{"compound": "Li5CrCl8", "space_group": "Cmmm", "method": "r2SCAN+U", "hole effective mass along a [m_0]": 4.0, "effective mass of holes in the c direction [m_0]": 5.2, "effective hole mass parallel to b [m_0]": 8.6}